Computed values

With SevenNet-l3i5 (machine-learned potential), we obtain for CeLaTa2Te2 (space group P4mm) a single-crystal elastic constant C44 of 1.90 GPa.

Calculations on Ni2PdSn (space group Fm-3m) (constrained to the Ni2CuSn lattice) with PW91 yield a mean density of states in a window of roughly ±0.2 eV centred on E_F of 0.533 states/eV per atom, a Fermi velocity averaged over the Fermi surface of 6.209 10⁵ m/s and a largest local magnetic moment (spin contribution) of 0.000 Bohr magnetons.